Computed values

amorphous In-Ga mixed oxide with a molar In-to-Ga ratio of 1:2, O atom (bonded to 3 Ga at 1.79 to 1.93 Å), undefected host, quenched structure no. 4
functional: LAK on r2SCAN geometries
remark: such values missed their lab check; a learned potential made the glass; the sign means little, as η is near 1
NQCC C_Q for ¹⁷O: 4.20 MHz

amorphous In-Zn oxide (In:Zn = 2:1), O atom (bonded to 3 In; 3.06 Å from the defect) at an O vacancy holding one H (charge -1; as H on metal; the missing O was bonded to 3 In; nearest metals In at 1.7 Å, In at 1.9 Å, In at 2.2 Å, In at 3.3 Å and In at 3.7 Å)
functional: LAK on r2SCAN geometries
remark: such values missed their lab check; a learned potential made the glass; it may ionize in a larger cell; metals trap two of the electrons, and in HSE06 such forms are almost never as stable as charge +1
NQCC C_Q for ¹⁷O: -3.82 MHz

amorphous In-Ga oxide (In:Ga = 2:1), O atom (bonded to 2 In and 1 Ga; 3.94 Å from the defect) at an O vacancy holding one H (charge +1; as H on metal; the missing O was bonded to 4 In; nearest metals In at 2.1 Å, In at 2.1 Å, In at 2.4 Å, In at 2.5 Å and Ga at 3.4 Å)
functional: HSE06 on r2SCAN geometries
remark: such values missed their lab check; a learned potential made the glass
NQCC C_Q for ¹⁷O: 5.50 MHz

In-Ga-Zn oxide (amorphous, 1:4:1 metal atomic ratio), O atom (of a hydroxyl; neighbours Zn at 1.96 Å (which has 4 O), Ga at 2.12 Å (5 O), In at 2.52 Å (6 O); H at 0.961 Å; 0.96 Å from the defect) at interstitial H (charge -1; as a hydroxyl; nearest metals Ga at 2.4 Å, Zn at 2.4 Å, Ga at 2.5 Å, Ga at 2.5 Å and In at 2.8 Å)
functional: LAK on r2SCAN geometries
remark: such values missed their lab check; a learned potential made the glass; metals trap two of the electrons, and in HSE06 such forms are almost never as stable as charge +1
NQCC C_Q for ¹⁷O: -6.89 MHz
quadrupole asymmetry parameter η: 0.75

amorphous In-Ga-Zn oxide (In:Ga:Zn = 3:2:1), O atom (bonded to 2 In and 2 Ga; 2.71 Å from the defect) at an O vacancy (charge 0; the missing O was bonded to 2 In, 1 Ga and 1 Zn; nearest metals Zn at 1.5 Å, Ga at 1.7 Å, In at 2.2 Å, In at 2.7 Å and In at 3.2 Å)
functional: r²SCAN
remark: such values missed their lab check; a learned potential made the glass
NQCC C_Q for ¹⁷O: -1.98 MHz
quadrupole asymmetry parameter η: 0.71

amorphous Ga-Zn mixed oxide with a molar Ga-to-Zn ratio of 2:1, O atom (bonded to 2 Ga and 2 Zn; 2.92 Å from the defect) at an O vacancy (charge +2; the missing O was bonded to 2 Ga and 1 Zn; nearest metals Zn at 2.2 Å, Ga at 2.9 Å, Ga at 3.4 Å, Ga at 3.4 Å and Zn at 3.4 Å)
functional: LAK on r2SCAN geometries
remark: such values missed their lab check; a learned potential made the glass; includes a lasting rearrangement of the glass
NQCC C_Q for ¹⁷O: 2.64 MHz

amorphous Ga-Zn mixed oxide with a molar Ga-to-Zn ratio of 5:1, O atom (bonded to 1 Ga and 3 Zn; 3.08 Å from the defect) at interstitial H (charge -1; as a hydroxyl; nearest metals Ga at 2.5 Å, Ga at 2.5 Å, Ga at 2.5 Å, Zn at 2.6 Å and Ga at 3.2 Å)
functional: HSE06 on r2SCAN geometries
remark: such values missed their lab check; a learned potential made the glass; metals trap two of the electrons
NQCC C_Q for ¹⁷O: -2.49 MHz

amorphous Ga-Zn mixed oxide with a molar Ga-to-Zn ratio of 1:1, O atom (bonded to 2 Ga and 1 Zn; 2.61 Å from the defect) at an O vacancy (charge 0; the missing O was bonded to 2 Ga and 1 Zn; nearest metals Ga at 1.2 Å, Ga at 1.7 Å, Zn at 2.7 Å, Ga at 3.1 Å and Zn at 3.3 Å)
functional: LAK on r2SCAN geometries
remark: such values missed their lab check; a learned potential made the glass
NQCC C_Q for ¹⁷O: 3.85 MHz

amorphous In-Ga mixed oxide with a molar In-to-Ga ratio of 1:5, O atom (bonded to 1 In and 2 Ga; 3.29 Å from the defect) at interstitial H (charge -1; as H on metal; nearest metals Ga at 1.6 Å, In at 2.1 Å, Ga at 3.0 Å, Ga at 3.0 Å and Ga at 3.3 Å)
functional: r²SCAN
remark: such values missed their lab check; a learned potential made the glass; usually not the lowest form at this charge
NQCC C_Q for ¹⁷O: 6.31 MHz
quadrupole asymmetry parameter η: 0.36

amorphous Ga-Zn oxide (Ga:Zn = 1:5), O atom (bonded to 2 Ga and 1 Zn; 3.11 Å from the defect) at interstitial H (charge -1; as H on metal; nearest metals Zn at 1.6 Å, Zn at 1.7 Å, Zn at 2.5 Å, Zn at 3.0 Å and Ga at 3.0 Å)
functional: r²SCAN
remark: such values missed their lab check; a learned potential made the glass; usually not the lowest form at this charge; includes a lasting rearrangement of the glass
NQCC C_Q for ¹⁷O: 5.04 MHz
quadrupole asymmetry parameter η: 0.30

In-Ga-Zn oxide (amorphous, 2:3:1 metal atomic ratio), O atom (bonded to 1 In and 2 Ga at 1.81 to 2.11 Å), undefected host, quenched structure no. 6
functional: LAK on r2SCAN geometries
remark: such values missed their lab check; a learned potential made the glass
NQCC C_Q for ¹⁷O: 4.04 MHz

amorphous In2O3, O atom (bonded to 3 In; 3.60 Å from the defect) at an O vacancy (charge +2; the missing O was bonded to 4 In; nearest metals In at 2.3 Å, In at 2.5 Å, In at 2.5 Å, In at 2.7 Å and In at 3.7 Å)
functional: LAK on r2SCAN geometries
remark: such values missed their lab check; a learned potential made the glass
NQCC C_Q for ¹⁷O: 3.61 MHz

amorphous In-Zn mixed oxide with a molar In-to-Zn ratio of 1:5, O atom (bonded to 4 Zn; 2.91 Å from the defect) at an O vacancy holding two H (charge +2; as one H on metal and a hydroxyl; the missing O was bonded to 2 In and 2 Zn; nearest metals Zn at 1.8 Å, In at 2.4 Å, In at 2.4 Å, Zn at 2.8 Å and Zn at 3.6 Å)
functional: HSE06 on r2SCAN geometries
remark: such values missed their lab check; a learned potential made the glass
NQCC C_Q for ¹⁷O: -1.87 MHz

amorphous In-Zn oxide (In:Zn = 1:2), O atom (bonded to 2 In and 2 Zn; 2.44 Å from the defect) at an O vacancy holding one H (charge +1; as H on metal; the missing O was bonded to 2 In and 2 Zn; nearest metals Zn at 1.9 Å, In at 2.0 Å, Zn at 2.3 Å, In at 2.4 Å and Zn at 3.3 Å)
functional: LAK on r2SCAN geometries
remark: such values missed their lab check; a learned potential made the glass
NQCC C_Q for ¹⁷O: -1.54 MHz

amorphous In-Zn mixed oxide with a molar In-to-Zn ratio of 5:1, O atom (bonded to 1 In and 2 Zn; 2.69 Å from the defect) at interstitial H (charge -1; as H on metal; nearest metals Zn at 1.7 Å, In at 2.2 Å, In at 2.4 Å, Zn at 3.1 Å and In at 3.1 Å)
functional: LAK on r2SCAN geometries
remark: such values missed their lab check; a learned potential made the glass; usually not the lowest form at this charge; includes a lasting rearrangement of the glass
NQCC C_Q for ¹⁷O: 2.75 MHz